First-principles data

crystal	theory	remark	Q (impurity diffusion) [eV]
isolated Tl atom in bulk Cu at a temperature of 245 °C	PBEsol energies in the five-frequency model	-	1.77
isolated Cd atom in bulk Ag at a temperature of 400 °C	PBEsol energies in the five-frequency model	-	1.70
Sb in Ag at 280 °C	PBEsol energies in the five-frequency model	-	1.58
Pb dissolved in Ag at 295°C under −1.2 GPa	PBEsol energies in the five-frequency model	positive pressure is hydrostatic tension	1.63
Zr dissolved in Al at 550°C under +1.5 GPa	PBEsol energies in the five-frequency model	positive pressure is hydrostatic tension	1.82
isolated Al atom in bulk Cu at a temperature of 650 °C	PBEsol energies in the five-frequency model	-	2.06